SbBr3 (antimony(III) bromide) (C2/m); PBE+D3(BJ); highest zone-centre vibration of the computed cell: 193.6 cm⁻¹
ZnO (zinc monoxide) (R-3m), using the NiO cell parameters; DFT (PBEsol); highest zone-centre vibration of the computed cell: 583.8 cm⁻¹
Pb2RuNbO6 (P4/mcc); MACE-MPA-0 (machine-learned potential); highest zone-centre vibration of the computed cell: 697.4 cm⁻¹; energy relative to the I4/m order: 38.39 meV/atom
LaIr3GeSi (P6/mmm); PET-OMat-S (machine-learned potential); highest zone-centre vibration of the computed cell: 438.3 cm⁻¹; energy relative to the P-6m2 order: -14.05 meV/atom
WMoO6 (C2/m); PET-OMat-S (machine-learned potential); highest zone-centre vibration of the computed cell: 965.7 cm⁻¹; energy relative to the Cmm2 (form 1) structure: 25.12 meV/atom
NaCoO2 (C2/m), on the lattice of NaFeO2; MACE-MPA-0 (machine-learned potential); highest zone-centre vibration of the computed cell: 365.5 cm⁻¹
MnSe (manganese monoselenide) (I-4m2), -2.4% equibiaxial strain in (110); SevenNet-0 (machine-learned potential) (remark: doubtful); highest zone-centre vibration of the computed cell: 218.2 cm⁻¹; energy relative to the unstrained cell: 3.689 meV/atom; mean in-plane stress, positive in tension: -0.966 GPa
Sr2ZrSnO6 (P4/mbm); rigid-ion Morse (force field); highest zone-centre vibration of the computed cell: 925.9 cm⁻¹; energy relative to the I4/m order: 0.856 meV/atom
rhombohedral elemental antimony; DFT-LDA; highest zone-centre vibration of the computed cell: 142.3 cm⁻¹
CdCuF4 (P4/mmm); MACE-MPA-0 (machine-learned potential) (remark: not the ground state); highest zone-centre vibration of the computed cell: 401.2 cm⁻¹
Au2ZnSnSe4 (Aem2); PET-OMAD-S (machine-learned potential); highest zone-centre vibration of the computed cell: 227.4 cm⁻¹; energy relative to the I-4 order: 43.85 meV/atom
CuAuSb (P4/nmm); DFT-LDA; highest zone-centre vibration of the computed cell: 184.1 cm⁻¹
NaLiSe2 (P-6m2); PET-OMat-S (machine-learned potential); highest zone-centre vibration of the computed cell: 249.7 cm⁻¹; energy relative to the P3m1 order with 50% unlike pairs: 0.815 meV/atom
AgCl (silver monochloride) (Pm-3m); DFT (PBEsol); highest zone-centre vibration of the computed cell: 76.54 cm⁻¹; energy relative to the rocksalt structure: 120.3 meV/atom
ZrSiC2 (P3m1), P3m1-type order, 38% pairs of dissimilar atoms; MACE-MPA-0 (machine-learned potential); highest zone-centre vibration of the computed cell: 713.6 cm⁻¹; energy relative to the P63mc order: -107.3 meV/atom
CdCl2 (R-3m); r²SCAN+rVV10; highest zone-centre vibration of the computed cell: 239.6 cm⁻¹
MoS2, sheet; GFN1-xTB (tight binding); highest zone-centre vibration of the computed cell: 381.1 cm⁻¹
BaPdO2 (P4/mmm); DFT-LDA; highest zone-centre vibration of the computed cell: 603.3 cm⁻¹
CaSrO2 (P4/mmm); MACE-MPA-0 (machine-learned potential); highest zone-centre vibration of the computed cell: 357.4 cm⁻¹
KLaCrO4 (Cmmm), Amm2-type order, 67% pairs of dissimilar atoms; CHGNet 0.3.0 (machine-learned potential); highest zone-centre vibration of the computed cell: 543.0 cm⁻¹; energy relative to the I4mm order: -1.079 meV/atom
Mg2TiSiO6 (R-3), R-3-type order, 100% pairs of dissimilar atoms; DFT (PBEsol); highest zone-centre vibration of the computed cell: 811.0 cm⁻¹; energy relative to the R3 order: 9.340 meV/atom
CrZrN2Cl (F222); SevenNet-l3i5 (machine-learned potential); highest zone-centre vibration of the computed cell: 745.8 cm⁻¹
CuNbO3 (R3c); SevenNet-l3i5 (machine-learned potential); highest zone-centre vibration of the computed cell: 743.0 cm⁻¹
SnS (stannous sulfide) (Imm2), +1.2% equibiaxial strain in (010); rev-vdW-DF2; highest zone-centre vibration of the computed cell: 99.66 cm⁻¹; energy relative to the unstrained cell: 2.385 meV/atom; mean in-plane stress, positive in tension: 1.220 GPa